cubic antiperovskite Ca3AuN was studied in r²SCAN+rVV10, where its shear elastic modulus equals 32 GPa and its Young's modulus E equals 83 GPa.